## Y3PdAg2 [P4/mmm, tetragonal]
GGA-PBEsol results
remark: without LO-TO splitting
highest zone-center phonon: 165 cm⁻¹